crystal, symmetry, system, method, result
trigonal BaMnWO₆, #149, -, DFT-HSE06, calculated band gap 3.7 eV
monoclinic In₂GaAlTe₄ (1 0 0), #5, d_slab = 7.0 Å, DFT-PBEsol, surface energy 0.3 J/m2
trigonal Ni₂CuIn₂, #156, -, DFT-HSE06, density of states within about 0.2 eV of the Fermi level 0.424 states/eV per atom
monoclinic IrTe₅ (0 1 0), #12, d_slab = 8.1 Å, DFT-HSE06, calculated band gap 0.0 eV